Simulation summary

PtNi3Si4 (platinum nickel silicide) in #65 by GGA-PBEsol => near-Fermi-level density of states (DOS, window half-width ≈ 0.2 eV) 0.333 states/eV per atom
CaAgGaSb2 (calcium silver gallium antimonide) in #156, under biaxial strain of +1% in the (0001) plane by PW91 => near-Fermi-level density of states (DOS, window half-width ≈ 0.2 eV) 0.286 states/eV per atom